First-principles data

As5In10N2PSb2 in Pm, no. 6 | DFT-PBEsol (remark: doubtful: the cell and its end members may not have kept one structure) | energy of mixing from In5NAs3Sb and In5NP3Sb in the R3m structure 1.652 meV/atom